First-principles data

| crystal | space group | system | method | remark | ρ × λ parallel to the c axis [10⁻¹⁶ Ω m²] |
|---|---|---|---|---|---|
| CaGa3Al | No. 107 | lattice parameters set to BaGa3Al values | DFT-r2SCAN | - | 27.58 |
| SrAuSn | No. 194 | - | DFT-PBEsol | doubtful: it relaxed to a cell whose proportions differ from the given one's by over 8% | 9.893 |
| VTaSi | No. 129 | - | DFT-PBEsol | - | 22.04 |
| LaAu2ZnGa2 | No. 164 | - | DFT-r2SCAN | - | 17.39 |